First-principles data

Calculations on Hf3Zn2Ga2 [Immm] with r²SCAN yield a colour CIELAB (L*) of 73, a colour CIELAB (a*) of 1, a colour CIELAB (b*) of 2 and a colour CIELAB (C*) of 2.
With r²SCAN, we obtain for Sn<sub>2</sub>Au<sub>6</sub>Sr [P4/mmm] a colour CIELAB (L*) of 84, a colour CIELAB (a*) of -5, a colour CIELAB (b*) of -1 and a colour CIELAB (C*) of 5.